DFT results

DFT-r2SCAN predicts that In$_{Si}$ in ordered Ge$_{0.25}$Si$_{0.75}$ [P$\bar{4}$m2, No. 115] (ordered alloy, Wyckoff 2g, site coordination 2 Si + 2 Ge, d$_{avg}$ = 2.38 Å) has a shortest In–Si separation, defect charge -1 of 2.51 Å and a distance of the In atom from the lattice site, charge -1 of 0.02 Å.

ωB97M-V//ωB97X-D3(BJ) predicts that the gas-phase ion-pair formation e⁻ + SbCl2(SMe) → SbCl2⁺ + SMe⁻ + e⁻ (remark: not checked against measurements) has a thermochemical reaction threshold ΔE(0 K) of 9.03 eV.

DFT-PBEsol predicts that monoclinic Hf$_{0.25}$Zr$_{0.75}$O$_2$ (P21/c) with uncompensated O vacancies on 3.12% of O sites (zero pressure, one Zr$_{24}$Hf$_8$O$_{62}$ SQS) (remark: not checked against measurements) has an E − E_Pca2_1 of -45.3 meV per formula unit.

rev-vdW-DF2//r²SCAN+rVV10 predicts that the ligand transfer F* + SiCl2(CH3)2 → Cl* + SiFCl(CH3)2, which hands Cl to a top La atom (originally bonded to 9 F) on LaF$_3$ surface with (0001) orientation (surface area of 1.33 nm² per cell) (remark: not checked against measurements; other bonds change too) has an E$_{rxn}$, isolated reactants to isolated products of -0.48 eV, an E(adsorbed products) − E(separated reactants) of -1.12 eV and a product desorption energy of 0.65 eV.

r²SCAN+rVV10 gives the reaction HfCp(NMe2)3 → C11H22HfN3* + H* (by C-H scission; HfCp(NMe2)3 = (cyclopentadienyl)tris(dimethylamido)hafnium) at a full inhibitor layer of methanethiol (bound by MeSH → CH3S* + ½ H2; 6.3 per nm²) on bare ruthenium(0001) (A = 1.57 nm² per cell) (remark: not checked against measurements; a product has no bond to the surface, and might desorb; the inhibitors move aside, over an unknown barrier) a ΔE$_r$ for forming the adsorbed products from the non-interacting reactants of 0.71 eV.

binary-encounter-Bethe (BEB) theory on Hartree-Fock orbitals with an ωB97M-V threshold predicts that gaseous pyrazole (remark: not checked against measurements) has a k$_{ion}$ (Maxwellian electrons, k$_{BT}$ = 2 eV) of 2.9e-16 m³/s, a k$_{ion}$ (Maxwellian electrons, k$_{BT}$ = 3 eV) of 2.1e-15 m³/s, a k$_{ion}$ (Maxwellian electrons, k$_{BT}$ = 5 eV) of 1.3e-14 m³/s and a k$_{ion}$ (Maxwellian electrons, k$_{BT}$ = 10 eV) of 6.5e-14 m³/s.

r²SCAN+rVV10 gives TaCl$_5$/β-Si$_3$N$_4$(0001) with 6.0 F nm⁻² and 6.0 NH nm⁻² (undissociated, 0.67 molecules/nm²) (remark: not checked against measurements) an E$_{ad}$ (negative values indicate attraction to the surface) of -0.76 eV.

r²SCAN+rVV10 predicts that monoclinic P21/c ZrO$_2$ with 12.5% cation-site Yb doping and 3.12% of O sites vacant for charge compensation (zero pressure, one Zr$_{28}$Yb$_4$O$_{62}$ SQS) (remark: not checked against measurements) has an E − E_Pca2_1 of -17.9 meV per formula unit.

one-shot HSE06 on r²SCAN+rVV10 orbitals and geometries gives a wurtzite GaN (11$\bar{2}$0) slab model (space group P63mc, 10 cation layers, no substrate) (HCl adsorbed on both faces, 1 per 29 Å² on each) (remark: not checked against measurements) a surface energy γ (mean of both faces, relative to the crystal and free HCl at 0 K) of 0.46 J/m², a total energy minus the energies of bulk wurtzite (B4, P63mc) and isolated HCl at 0 K of 81.7 meV per cation and a reaction energy per HCl taken up by the bare film (negative if exothermic) of -2.530 eV.

CCSD(T)//ωB97X-D3(BJ) predicts that the gas-phase dissociative electron attachment e⁻ + MoMeF → MoF + CH3⁻ (remark: not checked against measurements) has a thermochemical reaction threshold ΔE(0 K) of 2.37 eV.

DFT-HSE06 predicts that H on O's site in a stack of monoclinic HfO2(010) between TiN(001) electrodes (1.8 Å from the electrode's outer plane at interface 1, at a site bonded to 3 Hf + 1 Ti, 9.4×10¹³ per cm²) (remark: one site in one model) has a Bader charge transfer from defect to electrode, in electrons gained by the electrode of 0.49 and a net Bader charge of the H atom of -0.62 e.

RPBE ΔSCF on r²SCAN+rVV10 geometries predicts that a surface Al atom (bonded to 6 Ni and 2 Al, and to F of the adsorbate; 0.2 Å above the adsorbate-free surface's top heavy atom; one of 2 alike) beside intact adsorbed SiF4 on bare NiAl(110) (coverage 1.08 per nm²) (remark: its lab check passed, but had no case like this; partly dissociated, with a bond stretched by over 18%) has an Al 2p3/2 chemical shift referenced to the substrate's own Al 2p3/2 line of 0.59 eV.

transition-state theory on r²SCAN+rVV10 predicts that WCl5 adsorbed on non-crystalline Al$_2$O$_3$ with 7.2 surface OH groups per square nanometer (A = 1.11 nm² per cell) (remark: not checked against measurements; includes a surface proton's move; one patch of a glass that a learned potential made; the adsorbed molecule has a nearly broken bond; the slab has a lower form) has an activation energy for molecular desorption from the Arrhenius equation at 250 °C of 2.14 eV, a log10 of the prefactor of molecular desorption in s⁻¹ at 250 °C of 18.9, a log10 of the rate coefficient for molecular desorption in s⁻¹ at 150 °C of -6.6, a log10 of the rate coefficient for molecular desorption in s⁻¹ at 250 °C of -1.7, a log10 of the rate coefficient for molecular desorption in s⁻¹ at 350 °C of 1.6 and a log10 of the rate coefficient for molecular desorption in s⁻¹ at 450 °C of 3.9.

ωB97M-V/SMD//B3LYP-D4 gives the rupture of the Si–N linkage upon HF$_2$⁻ attack on Si(NH$_2$)$_2$F–NHSiH$_3$ (a molecular model of silicon nitride) in aqueous media (extra explicit waters: 3, etchant: 1 M, mechanism: associative) (remark: this method missed its lab check) a G$_{rel}$ of the 3rd intermediate (adduct, T = 25 °C, zero at isolated reactants) of 1.0 kJ mol⁻¹, a relative Gibbs energy of TS4 (hydrogen transfer, 25 °C, separated reactants taken as zero) of 15.1 kJ mol⁻¹, a Gibbs free energy change from the separated reactants to the fourth intermediate (an adduct) at 25 °C of 13.8 kJ mol⁻¹, a ΔG of TS5 (Si–N cleavage) vs. separated reactants at 25 °C of 17.0 kJ mol⁻¹ and a Gibbs free energy change from the separated reactants to the product complex at 25 °C of -47.5 kJ mol⁻¹.

DFT-r2SCAN predicts that 3C-SiC (F-43m) with Te on 6.25% of the Si sites (3.0×10²¹ cm⁻³) (periodic array of neutral dopants, at the undoped r2SCAN lattice, no spin-orbit coupling) (remark: not checked against measurements) has a penetration of the Fermi level into the conduction band of the impurity-free host with as many electrons in a uniform positive background of 1.413 eV.

DFT-PBEsol predicts that perovskite-type LaInO$_3$ (Pnma, relaxed to zero stress, pseudocubic a ≤ b ≤ c, monodomain, T = 0 K, strain held fixed) (remark: not checked against measurements) has a large-signal permittivity along a over ±1 MV/cm of 31.2, an a-axis polarisation induced by a field of 1 MV/cm of 2.68 μC cm⁻² and a W$_{st}$ (1 MV/cm, E ∥ a) of 1.35 J/cm³.

HSE06-D3//r²SCAN+rVV10 gives SiH$_2$I$_2$ on hydroxylated wurtzite ZnO (10$\bar{1}$0) with 3.0 on-top OH, 3.0 bridging OH and 3.0 co-adsorbed H$_2$O molecules per nm² (undissociated, 0.75 molecules/nm²) (remark: not checked against measurements; at best metastable, as a reacted form is lower in r2SCAN+rVV10) an E$_{ad}$ (negative values indicate attraction to the surface) of -1.49 eV.

r²SCAN on r²SCAN+rVV10 geometries predicts that a substrate-free TiO$_2$ film (tetragonal rutile, P42/mnm) with (100) orientation and 6 layers of cations (2 by 2 cell, each surface having taken up 1 NH$_3$ for every 54 Å²) (remark: not checked against measurements; sensitive to the arrangement of H) has a vacuum-level difference ΔE$_{vac}$ between the two sides (absolute value) of 0.01 eV.

DFT-r2SCAN gives interstitial Cl in cubic BAs [F-43m] a QTAIM charge of the Cl atom with the defect in the +1 charge state of -0.80 e and a QTAIM charge of the Cl atom with the defect in the -1 charge state of -0.77 e.

ωB97M(2)//PBE0-D3(BJ) predicts that gaseous [Mo(OH)4]2 (remark: a ground state's spin is unsure) has an energy of the broken-symmetry singlet relative to the quintet of -0.3 kJ/mol.

rev-vdW-DF2 predicts that adsorbed CO on the (111) surface of molybdenum (in-plane cell area 1.2 nm²) (remark: lies above a mixture of thinner and denser layers in rev-vdW-DF2) has a work function at a coverage of 17.5 per nm² of 6.03 eV and a mean net charge per adsorbate from Bader analysis, coverage 17.5 per nm² of -0.47 e.

r²SCAN+rVV10 gives the zirconium impurity occupying the titanium site at a head-to-tail 90° domain wall parallel to (101) in the tetragonal phase of PbTiO$_3$ (q = 0, defect at (x, y, z) = (0.5, 0.5, 0.5) in the nonpolar parent cell, 1 defect/89 Å² of DW) (remark: not checked against measurements; a lower bound) an E$_a$ for domain-wall motion past the defect (overall, easy direction) of 0.162 eV, an overall activation energy for the domain wall to cross the defect, harder direction of 0.163 eV and a pristine-wall migration barrier for the same area of wall of 0.043 eV.

DFT-HSE06 predicts that AlN (wurtzite), Mg content 16.7% and Si content 16.7% of cation sites (zero pressure, one Al$_{32}$Mg$_8$Si$_8$N$_{48}$ SQS) (remark: this method missed its lab check) has a theoretical bandgap (counting any defect levels) of 4.31 eV.

DFT-r2SCAN gives W-doped SnO$_2$ (P42/mnm, 4.17% of Sn sites substituted, 1.1×10²¹ cm⁻³) (non-SOC calculation, ordered array of neutral impurities, host at its undoped r2SCAN lattice constants) (remark: not checked against measurements; dopant states pin the Fermi level, so the carrier count is an estimate) an atom-projected weight of W at the conduction band edge E$_C$ of 6.1 % and an energy of the minority-spin conduction band edge relative to the majority-spin edge of -0.028 eV.